First-principles data

compound  space group  case  measured  method  remark  result
LiCuGa2Se4  I-42m, tetragonal  +0.5% uniaxial strain parallel to [100]  -  r2SCAN meta-GGA  -  minimum optical phonon frequency ω_min at the Γ point (imaginary modes negative) 71.05 cm⁻¹
HgTe  P3221  -  HgTe (F-43m): thermal conductivity 2 W/(m K) (298 K, undoped), thermal conductivity 0.02 W/(cm K)  PET-OMat-S+D3(BJ) (machine-learned potential)  doubtful  average κL at 300 K 0.514 W m-1 K-1; lattice thermal conductivity κ⊥ (normal to c) at 300 K 0.485 W m-1 K-1; κL along the c axis at 300 K 0.573 W m-1 K-1; isotropic average of the lattice thermal conductivity tensor at 300 K in the absence of isotopic disorder 0.515 W m-1 K-1